Simulation summary

Ru (0001), bare, methoxo(methyl)bis(methylcyclopentadienyl)hafnium adsorbed on a full inhibitor layer of pyridine (bound by pyridine → pyridine*; 2.5 per nm²), less one molecule per cell,, supercell area of 1.57 nm² by r2SCAN+rVV10 (remark: not checked against measurements) → E_ads of the molecule (negative = bound) -1.52 eV
methylated a-SiO2 representing SiOCH, with surface densities of 2.8 nm⁻² for Si-CH3 and 1.4 nm⁻² for OH, tricarbonyl(trimethylenemethane)ruthenium adsorbed on a full inhibitor layer of butylphosphonic acid (bound by BuPO3H2 + OH* → PC4H10O3* + H2O; 0.7 per nm²), supercell area of 1.45 nm² by ωB97M-V//r2SCAN+rVV10 (remark: not checked against measurements; one patch of a glass that a learned potential made; the slab may have a lower form) → E_ads of the molecule (negative = bound) -0.65 eV